Simulation summary

compound & space group & case & theory & remark & result \\
\hline
Ni3Si & Pm-3m, No. 221 & point defect Mg_{Si}, Δμi ≤ 0 and vacancy E_f ≥ 0 as the only bounds on the rich limits, no limits from other compounds & RPBE on r²SCAN geometries & not checked against measurements & dissolution energy of Mg from bulk Mg (Ni-rich) -0.23 eV; dissolution energy of Mg from bulk Mg (Si-rich) 1.48 eV \\
ZrB2 & P6/mmm, No. 191 & point defect Ge_{Zr} & PBEsol on r²SCAN geometries & not checked against measurements; may not be converged with the cell's size & defect formation energy of dissolved Ge, chemical potentials fixed by bulk Ge and bulk Zr 6.19 eV \\
Al3Ti & I4/mmm, No. 139 & point defect Os_{Ti}, Δμi ≤ 0 and vacancy E_f ≥ 0 as the only bounds on the rich limits, no limits from other compounds & optB86b-vdW on r²SCAN geometries & not checked against measurements & dissolution energy of Os from bulk Os (Ti-rich) 0.60 eV; dissolution energy of Os from bulk Os (Al-rich) -1.01 eV \\
W & Pm-3n, No. 223 & point defect K_{W}, lowest-energy inequivalent site & DFT (r2SCAN) & not checked against measurements & K defect formation energy (reference: elemental bulk K) 8.18 eV \\
AlTi2C & P63/mmc, No. 194 & N at a vacancy trap on the C sublattice, N coordination: 6 Ti, incl. E_f(V_C) vs. elemental C, N source: N2 gas & r²SCAN+rVV10 on rescaled r²SCAN geometries & not checked against measurements & dissolution energy neglecting zero-point vibrations -2.24 eV; energy of solution corrected for zero-point vibrations using r2SCAN frequencies -2.22 eV \\
ZrSi2 & Cmcm, No. 63 & point defect Pt_{Zr}, Δμi ≤ 0 and vacancy E_f ≥ 0 as the only bounds on the rich limits, no limits from other compounds & DFT (r2SCAN) & not checked against measurements & dissolution energy of Pt from bulk Pt (Zr-rich) 2.04 eV; dissolution energy of Pt from bulk Pt (Si-rich) 0.46 eV \\
Ta4N5 & I4/m & Ni on Ta's site, rich limits set by the pure elements or spontaneous vacancies, ignoring other compounds & RPBE on r²SCAN geometries & not checked against measurements & dissolution energy of Ni from bulk Ni (Ta-rich) 3.04 eV; dissolution energy of Ni from bulk Ni (N-rich) 1.27 eV \\
an extra Ni atom in amorphous GeO2 & - & charge +3, Fermi level at mid-gap, mean over cells' lowest sites & PBEsol on r²SCAN geometries & not checked against measurements; a learned potential made the glass; charge or spin leaves the guest in some cells; an electronic state is unsure & solution energy with respect to elemental bulk Ni 3.74 eV; solution energy relative to a free Ni atom -1.72 eV \\
excess Ta atom in non-crystalline Al2O3 & - & total charge +3, EF halfway between the band edges, sample mean over cells with the metal at each cell's lowest-energy site & HSE06 on r²SCAN geometries & not checked against measurements; a learned potential made the glass & solution energy relative to a free Ta atom -7.02 eV \\
WC & P-6m2, No. 187 & point defect Ti_{W}, Δμi ≤ 0 and vacancy E_f ≥ 0 as the only bounds on the rich limits, no limits from other compounds & DFT (r2SCAN) & not checked against measurements; may not be converged with the cell's size & dissolution energy of Ti from bulk Ti (W-rich) 0.11 eV; dissolution energy of Ti from bulk Ti (C-rich) -0.36 eV \\
Ni2Si & Pnma, No. 62 & point defect Ar_{i}, minimum-energy configuration, Ar dissolved from the elemental gas & r²SCAN+rVV10 on rescaled r²SCAN geometries & not checked against measurements; the whole cell distorts with the interstitial, so it may depend much on the cell's size; the small cell strains the interstitial, raising its energy & dissolution energy neglecting zero-point vibrations 11.17 eV; energy of solution corrected for zero-point vibrations using r2SCAN frequencies 11.20 eV \\
AlOs & Pm-3m, No. 221 & point defect Re_{Os} & RPBE on r²SCAN geometries & not checked against measurements & defect formation energy of dissolved Re, chemical potentials fixed by bulk Re and bulk Os 0.70 eV \\
Al2Pt & Fm-3m, No. 225 & point defect Cd_{Al} & optB86b-vdW on r²SCAN geometries & not checked against measurements & defect formation energy of dissolved Cd, chemical potentials fixed by bulk Cd and bulk Al 1.28 eV \\
non-crystalline ZrSiO4 & - & one Ar atom, deepest energy well in a single cell, centered 2.42 Å from the closest atom of the undisturbed matrix, with a closest contact of 2.65 Å between Ar and O & PBE0-D3(BJ) on r²SCAN+rVV10 geometries & not checked against measurements; a learned potential made the glass & ΔE_sol (free gas → dissolved state, negative if exothermic) 0.47 eV \\
NbC & Fm-3m, No. 225 & point defect Ga_{i} & optB86b-vdW on r²SCAN geometries & not checked against measurements; it pushes an atom of C off its site & Ga defect formation energy (reference: elemental bulk Ga) 7.39 eV \\
MoP & P-6m2, No. 187 & point defect O_{i}, O absorbed from O2 gas into its preferred site, coordinated to 3 Mo and 6 P & RPBE on rescaled r²SCAN geometries & not checked against measurements & dissolution energy neglecting zero-point vibrations 0.78 eV; energy of solution corrected for zero-point vibrations using r2SCAN frequencies 0.82 eV \\
RuAl & Pm-3m & V on Ru's site & PBEsol on r²SCAN geometries & not checked against measurements & defect formation energy of dissolved V, chemical potentials fixed by bulk V and bulk Ru 0.80 eV \\
Ti5Si3 & P63/mcm, No. 193 & Br at a vacancy trap on the Si sublattice, 9 Ti and 2 Si around the Br atom, energy to form the vacancy counted, Br2 gas as the Br source, removed Si placed in a pure Si reservoir & DFT (r2SCAN) & not checked against measurements & dissolution energy neglecting zero-point vibrations 1.85 eV; zero-point-corrected energy of solution ΔE_sol 1.87 eV \\
VN & P-6m2 & interstitial Nb & PBEsol on r²SCAN geometries & not checked against measurements; it pushes an atom of V off its site & Nb defect formation energy (reference: elemental bulk Nb) 9.96 eV \\
MoC & P-6m2, No. 187 & point defect Zn_{Mo}, Δμi ≤ 0 and vacancy E_f ≥ 0 as the only bounds on the rich limits, no limits from other compounds & RPBE on r²SCAN geometries & not checked against measurements & dissolution energy of Zn from bulk Zn (Mo-rich) 4.10 eV; dissolution energy of Zn from bulk Zn (C-rich) 3.73 eV \\
extra tin atom in porous organosilicate glass (SiCOH) with a 2:3 methyl-to-Si ratio & - & charge state q = 0, lowest-energy site per supercell, averaged over supercells & HSE06 on r²SCAN geometries & not checked against measurements; the glass is a bond-switching model & solution energy relative to a free Sn atom -0.74 eV \\
V2N & P-31m & K on V's site, rich limits set by the pure elements or spontaneous vacancies, ignoring other compounds & PBEsol on r²SCAN geometries & not checked against measurements & dissolution energy of K from bulk K (V-rich) 7.15 eV; dissolution energy of K from bulk K (N-rich) 5.46 eV \\
AlTiN2 & I41/amd, No. 141 & Br at a vacancy trap on the Ti sublattice, Br next to 6 N and 3 Ti and 1 Al, one Al atom moved from its own site to a site of Ti, including the vacancy's formation, Br taken from HBr with release of H2, removed Ti referred to the pure element & PBEsol on rescaled r²SCAN geometries & not checked against measurements & dissolution energy neglecting zero-point vibrations 10.38 eV; energy of solution corrected for zero-point vibrations using r2SCAN frequencies 10.40 eV \\
NbN & P-6m2 & Pt on N's site & optB86b-vdW on r²SCAN geometries & not checked against measurements & solution energy of Pt relative to bulk Pt and N2 9.17 eV \\
Al3Ru2 & I4/mmm, No. 139 & point defect Pd_{Al}, lowest-energy inequivalent site & RPBE on r²SCAN geometries & not checked against measurements & defect formation energy of dissolved Pd, chemical potentials fixed by bulk Pd and bulk Al 1.53 eV \\
excess Ir atom in non-crystalline MgAl2O4 & - & total charge +1, EF halfway between the band edges, sample mean over cells with the metal at each cell's lowest-energy site & DFT (r2SCAN) & not checked against measurements; a learned potential made the glass & solution energy with respect to elemental bulk Ir 4.12 eV; solution energy relative to a free Ir atom -2.98 eV \\
excess P atom in non-crystalline Ni50Zr50 & - & geometry-optimized from the largest cavities, site average & RPBE on r²SCAN geometries & not checked against measurements; a learned potential made the glass & solution energy with respect to elemental bulk P -2.12 eV; E_sol at the TS of the minimum-barrier hop (vs. bulk P) -1.29 eV \\
excess Pt atom in non-crystalline Si2N2O & - & total charge +3, EF halfway between the band edges, sample mean over cells with the metal at each cell's lowest-energy site & HSE06 on r²SCAN geometries & not checked against measurements; a learned potential made the glass; charge or spin leaves the guest in some cells; the guest binds to a flaw of the glass in some cells & solution energy relative to a free Pt atom 3.10 eV \\
TiSi2 & Fddd, No. 70 & point defect Re_{i} & DFT (r2SCAN) & not checked against measurements; it pushes an atom of Ti off its site & Re defect formation energy (reference: elemental bulk Re) 2.75 eV \\
an extra Ni atom in organosilicate glass (SiCOH) with CH2 as a quarter of its bridges & - & charge -1, Fermi level at mid-gap, mean over cells' lowest sites & DD-PBE0 on r²SCAN geometries & not checked against measurements; the glass is a bond-switching model & solution energy relative to a free Ni atom 0.98 eV \\
AlMo3 & Pm-3n, No. 223 & point defect Ga_{Mo}, Δμi ≤ 0 and vacancy E_f ≥ 0 as the only bounds on the rich limits, no limits from other compounds & RPBE on r²SCAN geometries & not checked against measurements & dissolution energy of Ga from bulk Ga (Mo-rich) 1.29 eV; dissolution energy of Ga from bulk Ga (Al-rich) 0.98 eV \\
TiTaN2 & I41/amd & Fe on Ta's site, an ordered alloy & RPBE on r²SCAN geometries & not checked against measurements & defect formation energy of dissolved Fe, chemical potentials fixed by bulk Fe and bulk Ta 1.68 eV \\